Task: estimate the DFT (PBEsol) result for rhombohedral perovskite cesium germanium chloride (in the CsGeBr$_3$ lattice).
Answer: average nearest-neighbor distance 2.685 Å and avg. NN distance at the Cl site (2 neighbors) 2.746 Å